Calculated properties

| Formula | System | Method | Remark | Change in average atomic-site electrostatic potential from layer 1 to layer 2 (numbered from the bottom up) [mV] | Change in average atomic-site electrostatic potential from layer 2 to layer 3 (numbered from the bottom up) [mV] | Change in average atomic-site electrostatic potential from layer 3 to layer 4 (numbered from the bottom up) [mV] | Change in average atomic-site electrostatic potential from layer 4 to layer 5 (numbered from the bottom up) [mV] |
|---|---|---|---|---|---|---|---|
| a 5-layer stack of WS2 in AbA CaC AbA CaC AcA stacking | sites lettered from the bottom, anions in capitals | HSE06 on r2SCAN+rVV10 geometries | not checked against measurements | 54.4 | -48.7 | 48.5 | -6.5 |